DFT results

| formula | symmetry | functional | formation enthalpy [eV/atom] |
|---|---|---|---|
| tetragonal Cu2 Sc1 Si2 | I4/mmm | DFT-r2SCAN | -0.53 |
| monoclinic Ge1 Hf1 Pd1 | P21/m | DFT-r2SCAN | -0.86 |